{"compound": "BaPb5S6", "space_group": "C2/m", "method": "r²SCAN+rVV10", "NN Pb–S separation [angstrom]": 2.90, "NN Ba–S separation [angstrom]": 3.08}
{"compound": "MgAg2Zn9", "space_group": "R-3m", "method": "r²SCAN", "shortest Zn–Zn distance [angstrom]": 2.49, "NN Ag–Zn separation [angstrom]": 2.90, "NN Mg–Zn separation [angstrom]": 2.91}
{"compound": "Co9TaSc2", "space_group": "No. 166", "method": "r²SCAN", "shortest Co–Co distance [angstrom]": 2.36, "NN Ta–Co separation [angstrom]": 2.74, "NN Sc–Co separation [angstrom]": 2.75}
{"compound": "NaYGeCl6", "space_group": "P-31c", "method": "r²SCAN+rVV10", "NN Y–Cl separation [angstrom]": 2.64, "NN Ge–Cl separation [angstrom]": 2.66, "NN Na–Cl separation [angstrom]": 2.81}
{"compound": "Cs2GeTeS2", "space_group": "No. 12", "method": "r²SCAN+rVV10", "NN Ge–S separation [angstrom]": 2.16, "NN Ge–Te separation [angstrom]": 2.52, "NN Cs–S separation [angstrom]": 3.43}
{"compound": "PtCo2Sb6", "space_group": "No. 162", "method": "r²SCAN", "NN Co–Sb separation [angstrom]": 2.50, "NN Pt–Sb separation [angstrom]": 2.69}
{"compound": "BaNi2Ir", "space_group": "R-3m", "method": "r²SCAN", "NN Ni–Ir separation [angstrom]": 2.44, "NN Ba–Ni separation [angstrom]": 2.93}
{"compound": "Ni3Li2AsO8", "space_group": "No. 148", "method": "r²SCAN+U", "NN As–O separation [angstrom]": 1.84, "NN Ni–O separation [angstrom]": 1.88, "NN Li–O separation [angstrom]": 1.95}
{"compound": "Tl2PbIn2Cl6", "space_group": "C2/m", "method": "r²SCAN+rVV10", "NN Pb–Cl separation [angstrom]": 2.89, "NN In–Cl separation [angstrom]": 3.00, "NN Tl–Cl separation [angstrom]": 3.07}
{"compound": "RuHf2Si2", "space_group": "No. 12", "method": "r²SCAN", "NN Ru–Si separation [angstrom]": 2.32, "NN Hf–Si separation [angstrom]": 2.70}
{"compound": "Ga2Ir2Sr", "space_group": "No. 70", "method": "r²SCAN", "NN Ir–Ga separation [angstrom]": 2.42, "NN Sr–Ir separation [angstrom]": 3.30}
{"compound": "GaRh6Mg5", "space_group": "No. 71", "method": "r²SCAN", "NN Rh–Ga separation [angstrom]": 2.59, "NN Mg–Rh separation [angstrom]": 2.64}
{"compound": "Pt2SbTe", "space_group": "No. 160", "method": "r²SCAN+rVV10", "NN Pt–Sb separation [angstrom]": 2.59, "NN Pt–Te separation [angstrom]": 2.61}
{"compound": "Co5Ge", "space_group": "No. 65", "method": "r²SCAN", "shortest Co–Co distance [angstrom]": 2.43, "NN Co–Ge separation [angstrom]": 2.54}
{"compound": "Zr3SbS8", "space_group": "No. 166", "method": "r²SCAN+rVV10", "NN Zr–S separation [angstrom]": 2.57, "NN Sb–S separation [angstrom]": 2.59}
{"compound": "RbCsTeSe", "space_group": "No. 156", "method": "r²SCAN+rVV10", "NN Te–Se separation [angstrom]": 2.61, "NN Rb–Se separation [angstrom]": 3.49, "NN Cs–Se separation [angstrom]": 3.70}